DFT results

When monoclinic Cu2InGaO4 (P2/m) is calculated with GW (G0W0@PBEsol), the calculated minimum vertical band gap is 1.935 eV.